First-principles data

gas-phase dissociation GeH2Et → GeH2 + C2H5 by CCSD(T)//ωB97X-D3(BJ) (remark: not checked against measurements) → BDE at 0 K 2.01 eV